Calculated properties

With LAK on r2SCAN geometries, we obtain for a Ga atom (bonded to 4 O; 3.24 Å from the defect) at an O vacancy holding two H (charge 0; as two H on metals; the missing O was bonded to 1 In, 1 Ga and 1 Zn; nearest metals Zn at 1.8 Å, Ga at 2.1 Å, In at 2.6 Å, Ga at 3.1 Å and Ga at 3.2 Å) in amorphous 1:2:1 indium-gallium-zinc oxide (remark: such values missed their lab check; a learned potential made the glass) a ⁷¹Ga quadrupole coupling constant (C_Q) of -8.6 MHz.
Calculations on a Ga atom (bonded to 4 O; 3.58 Å from the defect) at an O vacancy holding one H (charge +1; as H on metal; the missing O was bonded to 3 Ga; nearest metals Ga at 1.8 Å, Ga at 1.9 Å, Ga at 2.8 Å, Ga at 3.5 Å and Ga at 3.7 Å) in amorphous Ga-Zn-O with Ga:Zn = 2:1 with r2SCAN (remark: such values missed their lab check; a learned potential made the glass; includes a lasting rearrangement of the glass) yield a ⁷¹Ga quadrupole coupling constant (C_Q) of 15.6 MHz and an asymmetry parameter η of the electric field gradient tensor of 0.27.